{"compound": "(100)-oriented MgO with a clean surface", "system": "reaction Mg(acac)2* + 2 H* (on O) → Mg vacancy holding 2 H + Mg(acac)2(g) at a top Mg atom (originally bonded to 5 O), 1.41 nm² cell", "method": "HSE06-D3(BJ)//r²SCAN+rVV10", "remark": "not checked against measurements; a state may be metastable; crowded by its periodic images", "E_des of the etch product [eV]": 3.12}